Simulation summary

Compound & Symmetry & Functional & Remark & ΔE$_{mix}$ vs. P3m1 Ba$_{3}$SrTaNbO$_{9}$ and P3m1 Ca$_{3}$SrTaNbO$_{9}$ [meV atom⁻¹] \\
\hline
trigonal Ba$_{2}$CaSrTaNbO$_{9}$ & P3m1 & HSE06 & doubtful: it includes the strain energy of another functional's geometry & 15.82 \\